1. NbSi2 (Cmcm): r2SCAN meta-GGA formation energy -0.40 eV per atom; vs lab value: NbSi2 (P6222): formation enthalpy = -138 kJ/mol (298 K)
2. Ga2SeS (P3m1), P3m1 order with 0% unlike pairs: PBE+D4 calculated band gap 1.10 eV
3. Sc3BN4 (P21/m): r2SCAN meta-GGA hole mass (harmonic mean over directions) 0.787 m_e
4. monoclinic LaTaO4 (P2/c): GGA-PBE calculated smallest direct gap 4.132 eV